Simulation summary

Within PBE, a (010) slab of WGeSi (Cmcm) (12.1 Å film) is found to have a workfunction of 4.29 eV. Mo incorporated on the Ti sublattice in Ti2HfCN2 (P-3m1) (1 in 8) was studied in r2SCAN, where its lattice parameter a equals 3.123 Å, its c equals 7.497 Å, its average of the 6 shortest interatomic distances from the doping site equals 2.231 Å and its lattice volume change on a per-atom basis equals 0.278 %. A (11-20) slab of HgZnSSe (P3m1) (4.0 Å film) was studied in PBEsol, where its E_surf equals 0.16 J m-2. A (0001) slab of β-Si3N4 (4.4 Å film) was studied in r2SCAN, where its ionization potential (IP) equals 6.03 eV. MgYAg (P31m) was studied in rSCAN, where its DOS near EF (about ±0.4 eV) equals 0.806 states/eV per atom. Within MACE-MPA-0 (machine-learned potential), TiS2 (P-3m1) (remark: doubtful: it includes the strain energy of another functional's geometry) is found to have an E_form of -1.24 eV per atom. As measured, TiS2 (P-3m1) has a formation enthalpy of -407.1 kJ/mol (hexagonal, 298 K). The (11-20) surface of AlZr (P-6m2) (6.1 Å film) was studied in PBE, where its DOS near EF (about ±0.2 eV) equals 0.697 states/eV per atom. A (010) slab of InSe (Pnnm) (11.1 Å film) was studied in PBEsol, where its mean nearest-neighbour distance equals 2.709 Å, its extent of the slab's atomic coordinates along the surface normal equals 8.305 Å and its smallest interatomic separation equals 2.652 Å. Within PBE+D3(BJ), MoCrO5S (Pm) is found to have a minimum optical phonon frequency ω_min at the Γ point (imaginary modes negative) of 41.10 cm^-1. Within PBE+D3(BJ), a neutral In vacancy (site 1 of 4) in In4TeSe2S (P3m1) (32-atom cell) (remark: doubtful: the moment doesn't fit the electron count, so bands are partly filled on this k-mesh) is found to have a total magnetic moment per cell of 0.577 Bohr magnetons and a maximum spin magnetic moment on a single atom of 0.036 Bohr magnetons. A (001) slab of rock-salt TiN (18.9 Å film) was studied in PBEsol, where its mean nearest-neighbour distance equals 2.068 Å, its extent of the slab's atomic coordinates along the surface normal equals 16.93 Å and its smallest interatomic separation equals 1.967 Å. Within PBE+D3(BJ), a (11-20) slab of wurtzite InAs (P63mc) (8.7 Å film) (remark: doubtful: it includes the strain energy of another functional's geometry) is found to have an E_surf of 0.57 J m-2. In the lab, InAs (F-43m) shows a surface energy of 0.43 J/m² (single crystal, (110) face, indentation). A (001) slab of MnP-type PtGe (Pnma) (9.1 Å film) was studied in r²SCAN+rVV10, where its workfunction equals 4.83 eV. Within PBEsol, Ce incorporated on the Y sublattice in YIn2AlO6 (R3) (14.3% Ce) is found to have a lattice parameter a of 5.430 Å, a c of 13.87 Å, an average of the 6 shortest interatomic distances from the doping site of 2.373 Å and a lattice volume change on a per-atom basis of 0.325 %. Al2AsN (P4/mmm) was studied in PW91, where its calculated VBM–CBM gap equals 0.00 eV. Within r2SCAN, Au substituting for Pt in HfPtSi2 (Pmc21) (under -1.2% of biaxial strain in the (010) plane (on the ordered crystal's own axes), 12.5% Au) (remark: doubtful: the average over energy may be far from the value at the Fermi level itself, and can even change the other way) is found to have a DOS near EF (about ±0.4 eV) of 0.431 states/eV per atom. A neutral missing Co atom in HfCo2 (Fd-3m) (24-atom cell, Hf-rich) was studied in PET-OMat-S (machine-learned potential), where its defect formation enthalpy ΔHf equals 1.51 eV. A neutral Co vacancy in TaRhCo2 (P4/mmm) (32-atom cell, from the pure elements) was studied in PBEsol, where its defect formation enthalpy ΔHf equals 2.22 eV. A (110) slab of chalcopyrite CdGeP2 (8.1 Å film) was studied in HSE06@PBE, where its electron affinity χ equals 4.23 eV. In experiments on CdGeP2 (chalcopyrite, I-42d), the electron affinity is 3.98 eV. Within MACE-MPA-0 (machine-learned potential), a neutral missing C atom (next to 3 Hf and 3 Mo) in Hf3MoC4 (R-3m) (32-atom cell, from the pure elements) is found to have a defect formation enthalpy ΔHf of 0.07 eV. Within LDA+U, Mn2SeSO8 (Amm2) (remark: doubtful: it includes the strain energy of another functional's geometry) is found to have a mixing enthalpy with respect to Cmcm MnSO4 and Cmcm MnSeO4 of 5.405 meV atom⁻¹. A neutral missing Zn atom (site 2 of 2) in CdZn2Se3 (P63mc) (48-atom cell, from the pure elements) was studied in PBEsol, where its defect formation enthalpy ΔHf equals 3.13 eV. A sheet of WMoTe4 (Cm) (2 layers) was studied in HSE06@PBE, where its calculated VBM–CBM gap equals 1.39 eV. Ge substituting for Al in ScAlAs2 (R-3m) (1 in 7) was studied in PET-MAD-S 1.6 (machine-learned potential), where its energy of substitution equals 1.41 eV.